{"compound": "7.6×10²⁰ cm⁻³ P-doped SiC (polytype 3C, F-43m, C-site dopant fraction 1.56%)", "system": "neutral dopants on a regular lattice, r2SCAN cell of the dopant-free crystal, SOC off", "method": "HSE06 on r2SCAN geometries", "remark": "not checked against measurements", "Fermi energy measured from the bottom of the conduction band for rigid filling of the undoped host bands with as many electrons [eV]": 0.431, "electronic density of states at E_F from the undoped band structure, rigidly filled with the same number of conduction electrons [per eV per cm³]": 2.8e+21}
{"compound": "reaction Ru(Me-amd)* → Ru* + Me-amd* on Ru/Si-terminated CsCl-type RuSi(110)", "system": "Me-amd: N,N'-dimethylacetamidinate", "method": "r2SCAN+rVV10//rev-vdW-DF2", "remark": "the same calculation in rev-vdW-DF2 missed its lab check", "intrinsic activation energy of the surface step, from the adsorbed reactant [eV]": 0.61}
{"compound": "dissociative electron attachment to gas-phase AlCl(NCO) forming NCO⁻ and AlCl", "method": "r2SCAN-D4//ωB97X-D3(BJ)", "remark": "not checked against measurements", "thermochemical onset at 0 K [eV]": 0.04}
{"compound": "gaseous Pd(CO)4", "method": "PBE0-D3(BJ)", "dipole moment [D]": 0.00, "E_HOMO [eV]": -7.58, "theoretical HOMO-LUMO separation [eV]": 6.62, "zero-point correction [kJ/mol]": 76.6, "entropy at 298 K and standard pressure [J/(mol K)]": 427, "harmonic wavenumber of the strongest infrared band [1/cm]": 2156}
{"compound": "Ge(110) surface with each topmost Ge atom bonded to one H atom", "system": "etch step (*Ge)(*GeH)GeF2 + HF(g) → (*Ge)GeF3 + *GeH2 (HF breaking the Ge-Ge chain bond; once the site has reacted with 1 HF), 1.36 nm² supercell", "method": "r2SCAN+rVV10", "remark": "not checked against measurements", "energy of adsorption before reaction (negative = favourable) [eV]": -0.38, "E_rxn (product minus isolated reactants) [eV]": 0.01}
{"compound": "polar Pca2₁ phase of Hf0.5Zr0.5O2 with 6.25 cat.% Y and compensating vacancies on 1.56% of O sites", "system": "(001) film, -1% biaxial strain, one Hf15Zr15Y2O63 SQS", "method": "r2SCAN+rVV10", "remark": "not checked against measurements", "average low-frequency dielectric constant at constant strain": 22.1, "static relative permittivity ε_r along the film normal at constant strain": 24.3, "average high-frequency dielectric constant ε_∞": 4.82, "clamped static relative permittivity along a (long axis)": 19.2, "static relative permittivity ε_r along the b axis at constant strain": 22.9, "clamped static relative permittivity along the polar axis c": 24.3}
{"compound": "atomic S adsorbed on bare CoSi2(111), ending in a Si-Co-Si trilayer", "system": "adsorbate loading of 0.91 per nm²", "method": "r2SCAN+rVV10", "remark": "a bond of the surface opens", "shortest interfacial S-Si bond, adsorbate S to substrate Si [angstrom]": 2.34}
{"compound": "amorphous mixed oxide of indium, gallium and zinc in the atomic proportions 2:1:1", "system": "O atom (bonded to 3 In and 1 Ga; 3.05 Å from the defect) at an O vacancy holding one H (charge +1; as H on metal; the missing O was bonded to 1 In, 1 Ga and 1 Zn; nearest metals Ga at 1.8 Å, In at 2.3 Å, Zn at 2.6 Å, Ga at 3.3 Å and Zn at 3.5 Å)", "method": "r2SCAN", "remark": "such values missed their lab check; a learned potential made the glass", "¹⁷O QCC (C_Q) [MHz]": 2.78, "EFG tensor asymmetry": 0.68}
{"compound": "bare (111)-oriented iridium surface", "system": "C atom (in C2H6N; bonded to 3 H and N; one of 2 alike) of reacted ZrCp(NMe2)3 (split into C9H17N2Zr (on Ir) and C2H6N (on Ir)), coverage = 0.98/nm2", "method": "r2SCAN+rVV10", "remark": "other products may be lower", "smallest bonded C–H distance [angstrom]": 1.09, "C-H bond length (max) [angstrom]": 1.11, "r(C-N) [angstrom]": 1.44, "height above the topmost non-hydrogen atom of the adsorbate-free surface [angstrom]": 2.9}
{"compound": "Σ19 (32-50)[0001] symmetric tilt grain boundary in hcp Ru", "method": "r2SCAN", "remark": "a lower structure may exist", "min. Ru-Ru interatomic distance, d_min [angstrom]": 2.37}
{"compound": "non-crystalline GeS2", "system": "one Ar atom, lowest-energy solute site in one amorphous cell, centred 3.25 Å from the nearest atom of the solute-free host, minimum solute–host separation r(Ar–Ge) = 3.40 Å", "method": "PBE0-D3(BJ) on r2SCAN+rVV10 geometries", "remark": "not checked against measurements; a learned potential made the glass", "energy of solution from the gas phase (negative if energetically favourable) [eV]": -0.13}
{"compound": "interstitial Ru in OH-containing a-SiO2 at one OH group per six Si", "system": "q = +1, mean over supercells", "method": "r2SCAN", "remark": "the glass is a bond-switching model", "Bader charge of Ru in the initial-state minimum before the hop [e]": 1.11, "total magnetization at the starting point of the migration path [μB]": 2.3, "nearest-neighbor distance of Ru in the initial state of migration [angstrom]": 1.82, "E_strain(IS) of the amorphous host, migration [eV]": 4.29}
{"compound": "pseudomorphic V on Mg(0001)", "method": "rev-vdW-DF2", "remark": "the same calculation in r2SCAN+rVV10 missed its lab check on wetting; the program warned about an electronic state", "mean adatom binding energy in the first ML, gas-phase atom reference (positive = bound) [eV]": 3.55}
{"compound": "amorphous TiO2 with 4.1 OH/nm²", "system": "reaction O-H* + MoCl5 → O-MoCl4* + HCl at a full inhibitor layer of bis(dimethylamino)dimethylsilane (bound by SiMe2(NMe2)2 + H* → SiC4H12N* + C2H7N; 2.0 per nm²), less one molecule per cell,, surface cell area 1.46 nm², p = 10 Pa", "method": "transition-state theory on optB88-vdW//r2SCAN+rVV10", "remark": "not checked against measurements; one patch of a glass that a learned potential made; with estimated vibrations", "Arrhenius activation energy for reaction from the adsorbed state (400 °C) [eV]": 0.97, "log10(k/s⁻¹) from the adsorbed state at 400 °C": 5.9, "common logarithm of the rate coefficient for the reverse process (per second) at 400 °C": 7.7, "base-10 logarithm of the reactive sticking coefficient, 400 °C": -0.4}
{"compound": "atomic H adsorbed on fluorinated bixbyite In2O3(111), with 3.4 bridging F per nm²", "system": "adsorbate loading of 0.56 per nm²", "method": "rev-vdW-DF2//r2SCAN+rVV10", "remark": "not checked against measurements; a self-trapped state could be lower; the gap nearly closes, so it's sensitive to the cell and method", "electronic adsorption energy ΔE_ads, exothermic negative [eV]": -3.32, "adsorption energy with respect to 1/2 H2(g) [eV]": -0.89}
{"compound": "AlH(N(CH3)3)* → AlH* + N(CH3)3* on the Cu(111) surface", "method": "RPBE//rev-vdW-DF2", "intrinsic activation energy of the surface step, from the adsorbed reactant [eV]": 0.58}